orthorhombic Si2CSn (Pmm2) was studied in PET-OMAD-S (machine-learned potential), where its volume equals 17.4 Å³ per atom.
TaNb3N4 (Pmm2) (-0.5% biaxial strain in the (001) plane) was studied in PBEsol, where its volume equals 10.4 Å³ per atom.